First-principles data

optB88-vdW//rev-vdW-DF2 run on Ti(N(CH3)2)2Cl2 adsorbed on Si-terminated C49-TiSi2(021) (axes a < c < b) (remark: the same calculation in rev-vdW-DF2 missed its lab check; some starts fell apart, so it may be short-lived) finished: binding energy to the surface (negative if bound) = -1.66 eV, ΔE_form, energy zero set by solid Ti and CH4, NH3, HCl and H2 gases = -1.92 eV
r2SCAN on HSE06 geometries run on C-type Y2O3, hafnium–fluorine complex (HfY–FO), charge -1, spin 1/2, on the Y site with 6 O at a mean 2.28 Å, about C1 symmetry, nucleus: Y with 5 O at 2.22 to 2.36 Å and 1 F at 2.32 Å, with the most spin (remark: hardly checked against measurements for such a metal; the orbital term is left out, and may be large; the isotropic part lacks core polarization) finished: A_iso(⁸⁹Y) = -50.3 MHz, anisotropic ⁸⁹Y hyperfine parameter b (A∥ = a + 2b) = -2.97 MHz